DFT results

LDA (VWN) run on hexagonal Co3NiCu3Ag [P-6m2] finished: electronic DOS in a window of about ±0.2 eV centered on the Fermi energy = 0.872 states/eV per atom, near-EF spin polarization = -62.02 %, maximum local spin moment = 1.576 Bohr magnetons
PBEsol run on tetragonal KScSn2O6 [P4/mmm] finished: reciprocal of the direction-averaged inverse hole effective mass = 1.464 m_e
PBEsol run on tetragonal Pb2WTeO8 [I-4] finished: electron band mass = 1.40 m_e
PET-OMAD-S (machine-learned potential) run on orthorhombic PbTaP2Cl [Ima2] finished: lowest zone-center optical phonon frequency (negative if imaginary) = -99.25 cm-1